First-principles data

According to RPBE//r2SCAN+rVV10, the reaction O-H* + BCl3 → O-BCl2* + HCl (first ligand exchange) on amorphous SiO2 with 4.1 OH per nm² (1.45 nm² cell) (remark: r2SCAN+rVV10 missed its lab check on barriers; one patch of a glass that a learned potential made) has an energy barrier measured from the adsorbed state of 0.35 eV, a transition-state energy relative to the separated reactants of 0.40 eV, a ΔE‡_rev (referenced to an intermediate) of 0.54 eV and an overall reaction barrier, maximum energy rise from any state to a subsequent state, including product desorption of 0.40 eV.